Calculated properties

* RbTl(SeO4)2 (R-3): HSE06 hybrid DFT theoretical least direct gap 3.96 eV, theoretical band gap with spin-orbit coupling 3.81 eV, theoretical least direct gap with spin-orbit coupling 3.96 eV
* Hf2Pt2GaSb (I-42d): HSE06 hybrid DFT theoretical least direct gap 1.30 eV, theoretical band gap with spin-orbit coupling 1.19 eV, theoretical least direct gap with spin-orbit coupling 1.19 eV
* Cs2RbPdF6 (I4/mmm): r2SCAN meta-GGA theoretical least direct gap 1.16 eV
* Sr2FeN2 (C2/m): HSE06 hybrid DFT theoretical least direct gap 1.70 eV
* PbMn3(PO4)3 (Imma): HSE06 hybrid DFT theoretical least direct gap 1.60 eV, theoretical band gap with spin-orbit coupling 1.58 eV
* C14H8Br2O2 (P21212): HSE06 hybrid DFT theoretical least direct gap 3.52 eV, theoretical band gap with spin-orbit coupling 3.52 eV
* Fr2LiCr3F12 (R-3m): r2SCAN+U theoretical least direct gap 3.04 eV, theoretical band gap with spin-orbit coupling 3.03 eV
* Li2C2N8·2H2O (P-1): HSE06 hybrid DFT theoretical least direct gap 5.77 eV, theoretical band gap with spin-orbit coupling 5.55 eV
* ZrS3 (P21/m): HSE06 hybrid DFT theoretical least direct gap 2.06 eV, theoretical band gap with spin-orbit coupling 1.97 eV [experimental value: smallest direct gap = 2.57 eV (ZrSe3 type, single crystal, E perpendicular to b, optical absorption), optical gap = 2.2 eV (ZrSe3 type, optical absorption)]
* BaVS3 (Cmc21): HSE06 hybrid DFT theoretical least direct gap 1.96 eV
* C4H6NiS6 (P21/c): HSE06 hybrid DFT theoretical least direct gap 1.95 eV, theoretical band gap with spin-orbit coupling 1.94 eV
* CaP3 (C2/m): r2SCAN meta-GGA theoretical least direct gap 0.88 eV